crystal, symmetry, system, functional, remark, formation enthalpy [eV/atom], experimental value
trigonal HfPb3S10V, P3m1, -, rev-vdW-DF2, -, -0.52, -
tetragonal Ge2HfTaV2, P4mm, -, HSE, -, -0.65, -
orthorhombic Ag2GeO4Pb, I222, -, TPSS, doubtful: it includes the strain energy of another functional's geometry, -0.87, -
tetragonal Ag4Ca2Ga3Mg, P-4m2, -, GGA-PBEsol, -, -0.30, -
tetragonal ErNaO2, I41/amd, -, GGA-PBEsol, -, -2.70, -
orthorhombic Ag4Au2Pt, Cmmm, -, MACE-MPA-0 (machine-learned potential), -, 0.01, -
tetragonal As2In4PSb, I-4, -, BLYP+D3, doubtful: it includes the strain energy of another functional's geometry, -0.31, -
cubic FeInRuTa, F-43m, -, RPA@r2SCAN, -, -0.19, -
tetragonal Hg2STe2Zn, I-4m2, -, GGA-PBEsol, -, -0.22, -
orthorhombic NiPdSiY2, Imm2, -, PET-OMat-S (machine-learned potential), -, -0.77, -
tetragonal PdTa, P4/nmm, -, RPA@PBEsol, doubtful: it includes the strain energy of another functional's geometry, -0.41, -
PtZr3S6Se2, R-3m, -, r²SCAN, -, -1.32, -
V3Rh, Pm-3n, -, OFR2, -, -0.34, -
hexagonal CaCdSn, P63/mmc, -, GGA-PBEsol, -, -0.51, -
rhombohedral C4Cr2NbTa, R3m, "R3m ordering, 30% unlike pairs", GAM, doubtful: it includes the strain energy of another functional's geometry, 0.34, -
alpha-FeSi2, -, -, HSE, doubtful: it includes the strain energy of another functional's geometry, -0.03, "formation enthalpy -77.8 kJ/mol, or -0.269 eV/atom (tetragonal)"